{"formula": "a free-standing (111) film of 6 cation layers cut from monoclinic (P21/c) ZrO2", "case": "bare, doped with 2 Y for Zr and 1 O vacancy per 49 Å² cell, dopants in the outermost cation layer", "xc": "one-shot HSE06 on r2SCAN+rVV10 orbitals and geometries", "remark": "the same calculation in r2SCAN+rVV10 missed its lab check", "segregation energy from the film's middle (negative if favorable) [eV per Y]": -0.828}